r2SCAN predicts that the (1-11) surface of Zn15PbGe16As8P24 (space group P1) has a specific surface energy of 0.8 J m-2.